Q: What does transition-state theory on r2SCAN+rVV10 give for the reaction O-GeCl3* + NH3 → O-GeCl2(NH2)* + HCl (co-reactant's ligand exchange; following O-H* + GeCl4 → O-GeCl3* + HCl; the grafted Ge is bonded to one O of the surface) on α-cristobalite SiO2(101) with 4.9 single silanols per nm² (1.63 nm² cell) (remark: this method missed its lab check on barriers; the products lie above the transition state)?
A: The log_10 k(300 °C) for barrier crossing by the adsorbed reactant (k in s⁻¹) is 7.7 and the log_10 k(400 °C) for barrier crossing by the adsorbed reactant (k in s⁻¹) is 8.4.